{"formula": "β-Si₃N₄", "sg": "#176", "case": "Si-site Pd, N↑ − N↓ equivalent to 3 μB at q = -1 and 2 μB at q = -2", "xc": "r2SCAN", "remark": "the spin is unsure; from an extrapolated curve; such barriers missed their lab check, and real ones can be far lower", "Eb,n (classical, CC diagram, q = -1 before capture) [eV]": 1.84, "height of the crossing point above the initial-state minimum in the configuration coordinate diagram, hole capture at q = -2 [eV]": 1.03}
{"formula": "monoclinic HfO₂", "case": "interstitial H next to Hf-site Sr, N↑ − N↓ equivalent to 0 μB at q = +1 and 1 μB at q = 0", "xc": "DD-r²SCAN", "remark": "one charge is never the lowest (negative U); from an extrapolated curve; such barriers missed their lab check, and real ones can be far lower", "Eb,n (classical, CC diagram, q = +1 before capture) [eV]": 0.06, "Marcus activation energy for electron capture by the defect in charge state +1 [eV]": 0.16}